Calculations on a pair made of nitrogen on a lattice site and an interstitial nickel atom in silicon (charge state +1) with DFT (r2SCAN) (remark: such values missed their lab check; one k-point can split like atoms by about 0.3 eV; the frozen core may make Si's shifts 10 to 20% too large) yield an initial-state Si 2p core-level binding-energy shift relative to the perfect crystal, averaged over 2 atoms 4.0 Å from the defect center of 0.34 eV, an initial-state Si 2p core-level binding-energy shift relative to the perfect crystal (single atom 4.3 Å from the defect center, lower value of the 2 inequivalent sites at that distance) of 0.19 eV, an initial-state chemical shift of the silicon 2p binding energy, referenced to the perfect lattice, for the atom with the higher value of 2 distinct kinds lying 4.3 Å from the centre of the defect of 0.35 eV and a Si 2p binding energy shift relative to defect-free bulk in the initial-state approximation (single atom 5.6 Å from the defect centre) of 0.49 eV.